Crystal & Space group & Case & Theory & Remark & Result \\
\hline
hexagonal lanthanum oxide & - & vacancy–Zr complex (Va_O–Zr_La), charge +2, spin 1/2, on the O site with 4 La at a mean 2.39 Å, about C3v symmetry, nucleus: Zr with 6 O at 2.14 to 2.18 Å, part of the defect, 4.04 Å from the atom with the most spin & r²SCAN on HSE06 geometries & hardly checked against measurements for such a metal; the isotropic part is numerically unsure by about 3 MHz; the isotropic part lacks core polarization; in a test radical the isotropic part was over 25% off the all-electron value & a_iso(⁹¹Zr) 5.22 MHz \\
titanium nitride & Fm-3m & open step edge running parallel to [11-2] on N-terminated (111) terraces, vicinal (243), 8.9 Å terraces, step height one layer, no reconstruction, lowest-energy PBEsol edge termination at mid-range μ, minimum edge CN = 3 on N, N deficit of 1 per period vs. bulk plus terraces & LDA on rescaled PBEsol geometries & such dipoles came out smaller than the few measured ones & step dipole per period along the edge (positive values lower the work function) 2.423 D \\
bare (10-10) β-Si3N4 & - & C atom (bonded to H, 2 C and Ru; one of 10 alike) of intact adsorbed RuCp2, surface concentration Γ = 0.76 nm⁻² & r²SCAN ΔSCF on r²SCAN+rVV10 geometries & its lab check passed, but had no case like this & EB(C 1s) (adsorbate-free surface E_vac = 0, calibrated to one experimental line) 291.54 eV \\
alpha-alumina & R-3c & Sc on the Al site (Sc_Al), charge -1, spin 1/2, about C1 symmetry, nucleus: Sc with 6 O at 2.04 to 2.19 Å, part of the defect and with the most spin & DD-PBE0 on HSE06 geometries & transition-metal guests' couplings missed their lab check; the orbital term is left out, and may be large & isotropic ⁴⁵Sc hyperfine coupling constant A_iso -73.8 MHz; ⁴⁵Sc dipolar hyperfine coupling constant T (A∥ = a_iso + 2T) 40.3 MHz \\
the reactant complex of the gas-phase ligand exchange Co(CH2CHCH2)(CO)3 + Al(CH3)3 → Co(CH3)(CO)3 + Al(CH2CHCH2)(CH3)2 & - & singlet & ωB97X-D3(BJ) & - & r(Al–C) for the bond made in the reaction 3.13 Å; Al–C Mayer BO (bond made in the reaction) 0.03 \\
HZO & Pc & Fe on the Hf site (Fe_Hf), total magnetization (μB): 4 for q = +2, 5 for q = +1, metastable minimum for q = +2 & r²SCAN & the same atoms are lower as another defect; may be a broken-symmetry spin state; the spin is unsure; a lower electronic state was found; the host also self-traps holes; such energies were too low in their lab check & vertical valence-band-to-defect transition energy, initial charge +2 1.68 eV \\
amorphous phase of Si4O5N2 & - & reaction Si-O + HBr → Si-Br + H-O of one molecule with one Si-O bond, attack on Si bonded to 2 O and 2 N, cleaving one 1.62 Å bond to O that bridges 2 Si at 132°, site chosen for low TS energy & PBE0-D3(BJ) on r²SCAN+rVV10 geometries & not checked against measurements; a learned potential made the glass & relative energy ΔE of the reactant complex (free gas + empty glass = 0) -0.44 eV \\
reaction WH2(cyclo[CCHCHCHCH])(Cp)* → WH2(Cp)* + cyclo[CCHCHCHCH]* on W(110) & - & - & harmonic transition-state theory on optB88-vdW//rev-vdW-DF2 & the same calculation in rev-vdW-DF2 missed its lab check on barriers; an adsorbate's ring lies on the surface, and has nearly left its metal & 200 °C forward rate constant, log10(k/s⁻¹) 1.9; 300 °C forward rate constant, log10(k/s⁻¹) 4.0; 400 °C forward rate constant, log10(k/s⁻¹) 5.4 \\
amorphous phase of In-Ga-Zn-O with 1:4:1 cation stoichiometry & - & 14 O atoms (those within 4 Å of the defect) at an O vacancy holding one H (charge +1; as H on metal; the missing O was bonded to 1 In, 1 Ga and 2 Zn; nearest metals Zn at 1.9 Å, Zn at 1.9 Å, In at 2.2 Å, Ga at 2.5 Å and Ga at 3.6 Å) & r²SCAN & not checked against measurements; a learned potential made the glass; without the cell's charged background, about 0.2 eV higher per unit of positive charge & average O 1s XPS binding-energy shift (initial-state approximation, referenced to the same atoms without the defect) 0.15 eV \\
α-cristobalite SiO2(101) with 4.9 single silanols per nm² & - & band of the O-H stretch of weakly hydrogen-bonded OH bonded to Si (the higher in wavenumber of 2 such; one mode per cell) at the reacting site before the step O-HfI3* + H → O-HfI2* + HI (earlier: HfI4 binds at O-H and loses I as HI), 1.6 nm² cell & GGA-PBEsol & not checked against measurements & integrated IR absorption intensity per cell, polarised along the surface normal 250 km/mol \\
(001)-oriented tetragonal SrTiO3 with a clean SrO-terminated surface & - & etch step SF4(g) → F (on 2 Sr) + F (on 3 Sr and 1 Ti) + SF2 (on 2 O and 2 Sr), with the surface's Ti-O, Sr-O and Sr-O parted (SF4 breaking its S-F bond), cell area 1.21 nm² & RPBE//r²SCAN+rVV10 & not checked against measurements & E(product) − E(separated reactants) -4.06 eV \\
Zr segregating to the (21-31) twin boundary of hexagonal close-packed Ru & - & solute swapped for a Ru atom 0.2 Å from the plane of the boundary, one per 0.93 nm² of boundary area & r²SCAN & this method missed its lab check & impurity segregation energy with respect to the substitutional position in bulk Ru (negative = attractive) -0.99 eV \\
pristine (010) surface of β-Ga2O3 & - & ordered monolayer of the phosphonic acid C8H19O3P (R-PO(OH)2 → RPO3H* + H*, R = octyl, H* on a surface anion), 1.46 molecules/nm², 1 per cell & r²SCAN+rVV10 on rev-vdW-DF2 geometries & not checked against measurements; the uncoated surface has a lower, rebuilt form; protons moved, so the layer isn't quite the equation's product & energy of reaction per attached molecule starting from the unfunctionalised substrate and the gas (negative if downhill) -5.55 eV \\
monoclinic ZrO2 & P21/c & Be on Zr's site, net spin 0 μB at charge 0 and 1 μB at charge -1, in a metastable form at charge 0 & DD-r²SCAN & it has rearranged away from the named sites; the same atoms are lower as another defect; one charge is never the lowest (negative U) & transition level ε(0/-) measured from the VBM 1.52 eV; transition level ε(0/-) measured down from the CBM 4.49 eV \\
product adduct in the gas-phase ligand-exchange reaction of GaH(CH3)2 with AlH3 to give GaH2(CH3) and AlH2(CH3) & - & multiplicity = 1 & ωB97X-D3(BJ) & - & Ga–C distance (bond broken in the reaction) 3.91 Å; MBO(Ga–C) for the bond broken during the reaction 0.00; Al–H distance (bond broken in the reaction) 1.75 Å; MBO(Al–H) for the bond broken during the reaction 0.48; r(Ga–H) for the bond made in the reaction 1.75 Å; Ga–H Mayer BO (bond made in the reaction) 0.46 \\
reaction Hf(MeCp)2* → Hf(cyclo[C(CH2)CHCHCHCH])(MeCp)* + H* on Hf/N-terminated HfN(100) & - & - & optB88-vdW//rev-vdW-DF2 & the same calculation in rev-vdW-DF2 missed its lab check; the barrier may be too low, as DFT didn't follow the whole path & forward activation barrier from the adsorbed reactant 0.55 eV \\